DFT results

TiSn3O8 [Immm, No. 71], -4.5% uniaxial strain along [100] | rigid-ion Morse (force field) | volume per atom: 11.3 Å^3/atom
SnSi5Ge6 [Pmm2, No. 25], -1.5% uniaxial strain along [100] | revPBE (remark: doubtful: the gap is so narrow that the bands may be crossed or inverted) | calculated direct band gap: 0.169 eV
B2 DyAl | GGA-PBEsol | density: 6.998 g/cm3 | average nearest-neighbor distance: 3.080 Å | a-axis length: 3.556 Å | Dy-site bond length averaged over the 8 nearest neighbours: 3.080 Å [lab value: a = 3.683 Å (CsCl type, X-ray diffraction); DyAl (rhombic, Pbcm): density = 6.783 g/cm³ (X-ray density)]
B2NP [P-6m2, No. 187] | r2SCAN+D4 (remark: without LO-TO splitting) | highest optical phonon frequency at Γ: 1367 cm-1
Mg2Cd2HgSe5 [P3m1] | GGA-PBE (remark: doubtful: the gap is so narrow that the bands may be inverted) | effective mass of electrons: 0.06 m₀
ordered Ga0.5Al0.5As [Cm, No. 8], -1.5% uniaxial strain along [100] | GGA-PBEsol | elastic strain energy: 2.034 meV/atom | axial stress under uniaxial loading (tensile positive): -1.872 GPa
W2MoSi6 [C222, No. 21], +2.4% uniaxial strain along [100], other dimensions held | GGA-PBE | average nearest-neighbor distance: 2.584 Å | shortest center-to-vertex distance in the Si coordination polyhedron: 2.576 Å | first-shell Si bond distance (max.): 2.739 Å
ordered CdS0.75Se0.25 [Pmm2, No. 25], +1.6% biaxial strain in the (001) plane | GGA-PBE | first-shell Cd bond distance (max.): 2.678 Å | ε⊥ (normal to the (001) plane): -2.281 %
GaScAl2O6 [Pmma, No. 51], Pmma order with 33% unlike pairs | MACE-MPA-0 (machine-learned potential) | energy relative to the ordered Imm2 structure: -13.06 meV/atom
HfSi4C3Ge2 [I-4m2, No. 119], -2% uniaxial strain along [001] | GGA-PBEsol | volume per atom: 14.8 Å^3/atom
hexagonal GST124 | GGA-PBE | a-axis length: 4.325 Å | lattice parameter c: 39.41 Å | density: 6.449 g/cm3 | average nearest-neighbor distance: 3.022 Å | shortest center-to-vertex distance in the Ge coordination polyhedron: 2.988 Å | first-shell Ge bond distance (max.): 2.988 Å [lab value: a = 4.25, c = 41 Å (trigonal), density = 6.467 g/cm³ (stable, layered, calculated from lattice parameters)]
Pd3Cu [Cmmm] | GGA-PBE | calculated band gap: 0.00 eV